SnGeClF3 (space group No. 198) was studied in r2SCAN+rVV10, where its shear modulus μ equals 11 GPa and its Young's modulus equals 30 GPa.
Within r²SCAN, Mg6Zn5In2Sb2O18F2 (space group No. 82) is found to have a shear modulus μ of 66 GPa and a Young's modulus of 171 GPa.